| compound | symmetry | system | functional | remark | result |
|---|---|---|---|---|---|
| non-crystalline In–Ga–Zn oxide with [In]:[Ga]:[Zn] = 4:1:1 | - | O atom (bonded to 2 In and 2 Zn; 2.91 Å from the defect) at interstitial H (charge -1; as a hydroxyl; nearest metals Zn at 2.3 Å, Ga at 2.5 Å, In at 2.5 Å, Zn at 2.7 Å and Ga at 2.8 Å) | LAK on r2SCAN geometries | such values missed their lab check; a learned potential made the glass; it may ionize in a larger cell; metals trap two of the electrons, and in HSE06 such forms are almost never as stable as charge +1; the sign means little, as η is near 1 | C_Q(¹⁷O) -1.79 MHz |
| HfZrO4 | Cmmm | Y on Hf's site, with the pure elements as reservoirs | rev-vdW-DF2 with HSE06 band edges | not checked against measurements | defect formation energy with E$_F$ halfway between the VBM and CBM 0.68 eV; most stable charge state with the Fermi level at midgap -1 e |
| amorphous SiO$_2$ with 4.1×10¹⁴ OH/cm² | - | Mo(CO)6 adsorbed on a full inhibitor layer of HCOOH (bound by HCOOH + OH* → CHO2* + H2O; 4.1 per nm²), less one molecule per cell,, surface cell area 1.45 nm² | r2SCAN+rVV10 | not checked against measurements; one patch of a glass that a learned potential made; the slab has a lower form | molecular ΔE$_{ads}$ (negative for binding) -0.88 eV |
| the reaction MoH2(cyclo[CCHCHCHCH])(Cp)* → MoH2(Cp)* + cyclo[CCHCHCHCH]* on Si-terminated tetragonal MoSi2(112) | - | - | harmonic transition-state theory on optB88-vdW//rev-vdW-DF2 | the same calculation in rev-vdW-DF2 missed its lab check on barriers; the barrier may be far too high, as the path may not begin at the reactant's lowest pose; an earlier saddle may be higher; no saddle, and the path may rise further | log10 of the rate constant of the forward reaction in s⁻¹ at 200 °C 2.6; log10 of the rate constant of the forward reaction in s⁻¹ at 300 °C 4.6; log10 of the rate constant of the forward reaction in s⁻¹ at 400 °C 6.0; lg(k$_{rev}$/s⁻¹) at 300 °C, site-normalised, unit coverages 2.7 |
| Si/Ti-terminated Ti$_5$Si$_3$(0001) with adsorbed C$_2$H$_4$ | - | - | rev-vdW-DF2 | the program warned about an electronic state | shortest adsorbate-to-substrate C–Ti bond distance 2.15 Å; shortest adsorbate-to-substrate H–Ti bond distance 2.06 Å; longest C-H bond length in the adsorbate 1.14 Å; length of the C–C bond in the adsorbed state 1.48 Å |
| unsupported (110) nanosheet comprising 8 cationic layers of m-ZrO$_2$ (P21/c) | - | after adsorption of 1 HCl per 39 Å² on each of the two surfaces | r2SCAN+rVV10 | not checked against measurements; sensitive to the arrangement of H | abs. face-to-face vacuum-level offset 0.00 eV; ionization energy shift with respect to the bare film (referenced to the bulk band edge, average of both faces) 2.06 eV |
| L12 Al3Zr(111) with a flat, clean surface | - | lateral cell area of 116 Å² | LAK + Boltzmann transport | the same calculation in r2SCAN missed its lab check on pure metals | diffusivity of surface scattering, 1 - p (0 if perfectly specular) 0.489; dρ/d(1/t) per surface in the thick-film limit 8.60 μΩ cm nm; unrelaxed 1 − p, with p the Fuchs specularity parameter (0 for specular reflection) 0.505; (ρ − ρ$_{bulk}$)·d per surface of a thick film in the fully diffuse limit 17.58 μΩ cm nm |
| reaction SiO* → O* + Si* on Si-terminated NiSi$_2$(111) | - | - | r2SCAN+rVV10//rev-vdW-DF2 | the same calculation in rev-vdW-DF2 missed its lab check | forward barrier E$_a$,fwd, referenced to the adsorbed reactant 1.90 eV; apparent activation energy relative to the gas-phase reactant -1.08 eV |
| gas-phase electron–CoCl(CO)$_2$ collision process yielding the Co(CO)$_2$⁺ fragment ion, a neutral Cl atom and 2 free electrons | - | - | ωB97M-V//ωB97X-D3(BJ) | not checked against measurements | thermodynamic threshold energy at 0 K 10.61 eV |
| gas-phase reaction GeMe2F2 → GeMe2F + F | - | - | ωB97M(2)//PBE0-D3(BJ) | - | bond dissociation enthalpy at 298 K 559.8 kJ mol⁻¹ |
| gas-phase abstraction Ir(EtCp)(cod) + OH → Ir(cyclo[CH2CH2CHCHCH2CHCHCH])(EtCp) + H2O | - | cod: 1,5-cyclooctadiene | PBE0-D3(BJ)//ωB97X-D3(BJ) | the same calculation in ωB97M-V missed its lab check on transition metals' reaction enthalpies | molar reaction enthalpy Δ$_r$H at T = 298 K -110.4 kJ mol⁻¹ |
| amorphous In-Ga-Zn oxide (In:Ga:Zn = 2:3:1) | - | O atom (bonded to 2 In, 1 Ga and 1 Zn at 1.85 to 2.20 Å), defect-free, quenched sample 1 | LAK on r2SCAN geometries | such values missed their lab check; a learned potential made the glass | C_Q(¹⁷O) -2.71 MHz |
| CHCH$_2$CHC* → CCH$_2$CHC* + H* on Rh(211) | - | - | harmonic transition-state theory on r2SCAN+rVV10//rev-vdW-DF2 | the same calculation in rev-vdW-DF2 missed its lab check on barriers; the slab's lower magnetic state isn't used | log10 of the rate constant of the forward reaction in s⁻¹ at 200 °C 9.5; log10 of the rate constant of the forward reaction in s⁻¹ at 300 °C 10.2; log10 of the rate constant of the forward reaction in s⁻¹ at 400 °C 10.7; lg(k$_{rev}$/s⁻¹) at 300 °C, site-normalised, unit coverages 4.0 |
| gas-phase reaction Sb(tBu)3 → SbH(tBu)2 + Me2C=CH2 | - | - | ωB97M(2)//PBE0-D3(BJ) | not checked against measurements | ΔH(298 K) of reaction 72.0 kJ mol⁻¹ |
| aqueous acid–base equilibrium [TiCl$_3$(OH)(H$_2$O)$_2$] ⇌ H⁺ + [TiOCl$_3$(H$_2$O)$_2$]⁻ | - | - | PBE0-D3(BJ)/SMD//B3LYP-D4 with 12 explicit outer waters | the same calculation in ωB97M-V/SMD missed its lab check; the method's mean absolute error on like measurements is 2.2 log units | −log K$_a$ at 25 °C 1.0 |
| aqueous-phase reaction C$_6$H$_6$O$_3$ = C$_6$H$_5$O$_3$⁻ + H⁺ | - | ligand, in any protonation state: maltolate | LC-ωPBE-D3(BJ)/SMD//B3LYP-D4 with no outer waters and a literature proton hydration energy | the same calculation in ωB97M-V/SMD missed its lab check; the method's mean absolute error on like measurements is 3.8 log units | −log K$_a$ at 25 °C 16.2 |
| tetragonal (P42/nmc) HfO2 with La on 6.25% of the cation sites, Y on 6.25% of the cation sites and compensating vacancies on 3.12% of the O sites | - | stress-free, one quasi-random Hf28La2Y2O62 cell | r2SCAN | the same calculation in r2SCAN+rVV10 missed its lab check; the tetragonal cell is distorted, and is tetragonal only on average | ε$_r$^S (static, mean) 34.5; smallest principal component of the clamped static dielectric tensor 22.2; intermediate principal clamped static permittivity ε^S 37.4; largest eigenvalue of the static dielectric tensor at fixed strain 43.9 |
| monoclinic HfO2 | P21/c | Rh on Hf's site, net spin 0 μB at charge -3 and 1 μB at charge -4, in a metastable form at charge -3 | r2SCAN + one-dimensional multiphonon theory with HSE06 coupling | a lower electronic state was found; one charge is never the lowest (negative U); the repulsion is overstated; depends on where the coupling is taken; such values missed their lab check badly, and real capture can be far faster | direct multiphonon-emission cross section for conduction-band electron capture at room temperature, q = -3 7.5e-23 cm² |
| an O vacancy in amorphous Ga-Zn oxide (Ga:Zn = 1:5) | - | 150-atom sample no. 5 | HSE06 (relaxed in HSE06) + transition-state theory with r2SCAN prefactors | a learned potential made the glass; not checked against measurements | log10 of the effective defect diffusivity in cm²/s at 100 °C, Fermi level at the conduction band minimum, including trapping at charge 0 -24.3; log10 of the effective defect diffusivity in cm²/s at 200 °C, Fermi level at the conduction band minimum, including trapping at charge 0 -19.3; log10 of the effective defect diffusivity in cm²/s at 300 °C, Fermi level at the conduction band minimum, including trapping at charge 0 -16.0; log10 of the effective defect diffusivity in cm²/s at 400 °C, Fermi level at the conduction band minimum, including trapping at charge 0 -13.7 |
| non-crystalline In–Ga–Zn oxide with [In]:[Ga]:[Zn] = 2:2:1 | - | O atom (bonded to 4 In; to 3 In without the defect; 2.91 Å from the defect) at interstitial H (charge -1; as H on metal; nearest metals In at 1.9 Å, In at 1.9 Å, Zn at 3.0 Å, Ga at 3.3 Å and In at 3.4 Å) | HSE06 on r2SCAN geometries | such values missed their lab check; a learned potential made the glass; usually not the lowest form at this charge | C_Q(¹⁷O) 4.03 MHz |
| bare NiAl(110) surface | - | surface Ni atom (bonded to 6 Al and 4 Ni, and to Ge of the adsorbate; 0.1 Å below the adsorbate-free surface's top heavy atom) beside reacted GeCl4 (split into Cl3Ge (on Al and Ni) and Cl (on Al and Ni)), areal coverage of 1.08 per square nanometer | r2SCAN ΔSCF on r2SCAN+rVV10 geometries | its lab check passed, but had no case like this; other products may be lower | Ni 2p3/2 core-level binding energy relative to E$_F$ (calibrated against one experimental peak) 853.35 eV; Ni 2p3/2 binding energy shift relative to the substrate peak 0.48 eV; initial-state contribution to the substrate-referenced nickel 2p3/2 binding-energy shift 0.48 eV; Ni 2p3/2 final-state shift vs. the substrate line 0.00 eV |
| ZrAu$_3$ | No. 59 | axes labelled so that a is shorter than b | r2SCAN+SOC | not checked against measurements | ballistic-limit conductance per cross-sectional area, current crossing the (001) plane 0.372 ×10¹⁵ S/m²; ballistic-limit conductance per cross-sectional area, current crossing the (100) plane 0.426 ×10¹⁵ S/m²; ballistic-limit conductance per cross-sectional area, current crossing the (010) plane 0.632 ×10¹⁵ S/m²; ballistic-limit conductance per cross-sectional area, current crossing the (110) plane 0.503 ×10¹⁵ S/m²; ballistic-limit conductance per cross-sectional area, current crossing the (101) plane 0.431 ×10¹⁵ S/m²; ballistic-limit conductance per cross-sectional area, current crossing the (011) plane 0.515 ×10¹⁵ S/m² |
| CH$_3$-functionalized silicon (111) with a single Si-CH$_3$ bond at each outermost atom | - | etch step (*Si)3Si(CH3) + H2O(g) + H2O(g) → (*Si)2Si(CH3)(OH) + *SiH + H2O(g) (H2O breaking the Si-Si back bond, with a second H2O as the proton's relay), cell area 1.15 nm² | HSE06-D3(BJ)//r2SCAN+rVV10 with a ωB97M-V cluster correction | not checked against measurements | energy change on co-adsorbing the two unreacted molecules (negative means bound) -0.44 eV; ΔE (separated reactants → separated products) 0.78 eV; relative energy of the adsorbed product state (separated reactants = 0) 0.49 eV; desorption energy E$_{des}$ of the volatile product 0.29 eV |
| cleavage of the NiBr–O bond in gas-phase NiOBr | - | - | r2SCAN-D4//ωB97X-D3(BJ) | not checked against measurements; the double hybrid and the other functionals disagree | BDE(0 K) 4.18 eV |